Calculated properties

DFT-PBEsol gives a (010) slab of orthorhombic MgCdZnSe3 in No. 44 (4.2 Å thick film) a surface energy of 0.3 J/m2.

DFT-PBEsol gives a (110) slab of tetragonal TiMoSn in No. 139 (8.9 Å thick film) a surface energy of 1.7 J/m2.